Within r2SCAN, rhombohedral PbGe$_2$As$_2$ (space group R-3m) is found to have an RMS Fermi velocity v$_F$,rms of 10.09 10⁵ m/s, a plasma frequency along the a axis of 5.07 eV, a b-axis plasma frequency of 5.07 eV and an ω$_p$ (E ∥ c) of 6.38 eV.
Within r2SCAN, hexagonal KMoS (space group P6$_3$/m) is found to have an RMS Fermi velocity v$_F$,rms of 4.39 10⁵ m/s, a plasma frequency along the a axis of 0.65 eV, a b-axis plasma frequency of 0.65 eV and an ω$_p$ (E ∥ c) of 3.51 eV.
cubic K$_3$BaNb$_4$O$_{12}$ (space group Im-3m) was studied in r2SCAN, where its RMS Fermi velocity v$_F$,rms equals 5.21 10⁵ m/s, its plasma frequency along the a axis equals 2.87 eV, its b-axis plasma frequency equals 2.87 eV and its ω$_p$ (E ∥ c) equals 2.87 eV.
rhombohedral aluminum diboride (space group R-3m) was studied in r2SCAN, where its RMS Fermi velocity v$_F$,rms equals 10.28 10⁵ m/s, its plasma frequency along the a axis equals 7.48 eV, its b-axis plasma frequency equals 7.48 eV and its ω$_p$ (E ∥ c) equals 8.36 eV.
tetragonal HfTa$_4$AlGe$_2$ (space group I4/mcm) was studied in r2SCAN, where its RMS Fermi velocity v$_F$,rms equals 3.65 10⁵ m/s, its plasma frequency along the a axis equals 3.03 eV, its b-axis plasma frequency equals 3.03 eV and its ω$_p$ (E ∥ c) equals 2.79 eV.
TiNiPd2 (space group P4/mmm) was studied in r2SCAN, where its RMS Fermi velocity v$_F$,rms equals 3.77 10⁵ m/s, its plasma frequency along the a axis equals 2.66 eV, its b-axis plasma frequency equals 2.66 eV and its ω$_p$ (E ∥ c) equals 2.59 eV.
Within r2SCAN, hexagonal GeTa$_5$N$_4$ (space group P-6m2) is found to have an RMS Fermi velocity v$_F$,rms of 4.39 10⁵ m/s, a plasma frequency along the a axis of 3.62 eV, a b-axis plasma frequency of 3.62 eV and an ω$_p$ (E ∥ c) of 0.73 eV.
Within r2SCAN, cubic Rh$_2$Si (space group Fm-3m) is found to have an RMS Fermi velocity v$_F$,rms of 7.85 10⁵ m/s, a plasma frequency along the a axis of 7.89 eV, a b-axis plasma frequency of 7.89 eV and an ω$_p$ (E ∥ c) of 7.89 eV.
Pd5Si3 (space group Amm2) was studied in r2SCAN, where its RMS Fermi velocity v$_F$,rms equals 8.31 10⁵ m/s, its plasma frequency along the a axis equals 3.76 eV, its b-axis plasma frequency equals 3.93 eV and its ω$_p$ (E ∥ c) equals 5.61 eV.
cubic KBaNb2O6 (space group Fm-3m) was studied in r2SCAN, where its RMS Fermi velocity v$_F$,rms equals 6.31 10⁵ m/s, its plasma frequency along the a axis equals 3.83 eV, its b-axis plasma frequency equals 3.83 eV and its ω$_p$ (E ∥ c) equals 3.83 eV.
tetragonal CuAg$_2$Zn$_3$ (space group P4/mmm) was studied in r2SCAN, where its RMS Fermi velocity v$_F$,rms equals 13.28 10⁵ m/s.
Within r2SCAN, hexagonal KCa$_3$N$_{12}$ (space group P6/mmm) is found to have an RMS Fermi velocity v$_F$,rms of 2.13 10⁵ m/s.
Within r2SCAN, rhombohedral Sn$_5$Sb$_6$ (space group R-3m) is found to have an RMS Fermi velocity v$_F$,rms of 10.16 10⁵ m/s, a plasma frequency along the a axis of 6.42 eV, a b-axis plasma frequency of 6.42 eV and an ω$_p$ (E ∥ c) of 6.20 eV.
cubic Cu$_3$AuH (space group Pm-3m) was studied in r2SCAN, where its RMS Fermi velocity v$_F$,rms equals 9.13 10⁵ m/s, its plasma frequency along the a axis equals 6.83 eV, its b-axis plasma frequency equals 6.83 eV and its ω$_p$ (E ∥ c) equals 6.83 eV.
orthorhombic Ag$_3$Ge (space group Pmmn) was studied in r2SCAN, where its RMS Fermi velocity v$_F$,rms equals 9.36 10⁵ m/s, its plasma frequency along the a axis equals 5.77 eV, its b-axis plasma frequency equals 6.37 eV and its ω$_p$ (E ∥ c) equals 5.76 eV.
hexagonal Ag$_3$Zn$_4$Ga (space group P-6m2) was studied in r2SCAN, where its RMS Fermi velocity v$_F$,rms equals 12.44 10⁵ m/s, its plasma frequency along the a axis equals 7.27 eV, its b-axis plasma frequency equals 7.27 eV and its ω$_p$ (E ∥ c) equals 7.92 eV.
Within r2SCAN, hexagonal Sc$_2$NS (space group P6$_3$/mmc) is found to have an RMS Fermi velocity v$_F$,rms of 4.40 10⁵ m/s, a plasma frequency along the a axis of 4.56 eV, a b-axis plasma frequency of 4.56 eV and an ω$_p$ (E ∥ c) of 1.55 eV.
orthorhombic MgCu$_6$Ga$_6$ (space group Immm) was studied in r2SCAN, where its RMS Fermi velocity v$_F$,rms equals 7.47 10⁵ m/s.
Within r2SCAN, hexagonal dinickel silicide (space group P-62m) is found to have an RMS Fermi velocity v$_F$,rms of 4.69 10⁵ m/s, a plasma frequency along the a axis of 3.57 eV, a b-axis plasma frequency of 3.57 eV and an ω$_p$ (E ∥ c) of 4.80 eV.
Within r2SCAN, ZrTi (space group P-6m2) is found to have an RMS Fermi velocity v$_F$,rms of 2.56 10⁵ m/s, a plasma frequency along the a axis of 2.83 eV, a b-axis plasma frequency of 2.83 eV and an ω$_p$ (E ∥ c) of 2.57 eV.
tetragonal Mo$_2$O (space group I4$_1$/amd) was studied in r2SCAN, where its RMS Fermi velocity v$_F$,rms equals 4.25 10⁵ m/s.
Within r2SCAN, Sb4Te5 (space group P-3m1) is found to have an RMS Fermi velocity v$_F$,rms of 9.27 10⁵ m/s, a plasma frequency along the a axis of 6.49 eV, a b-axis plasma frequency of 6.49 eV and an ω$_p$ (E ∥ c) of 5.02 eV.
Within r2SCAN, rhombohedral K$_4$Sn$_3$Nb$_8$O$_{24}$ (space group R3m) is found to have an RMS Fermi velocity v$_F$,rms of 3.62 10⁵ m/s.
η-AuSn$_4$ (space group Ccce) was studied in r2SCAN, where its RMS Fermi velocity v$_F$,rms equals 8.18 10⁵ m/s, its plasma frequency along the a axis equals 5.66 eV, its b-axis plasma frequency equals 5.37 eV and its ω$_p$ (E ∥ c) equals 5.39 eV.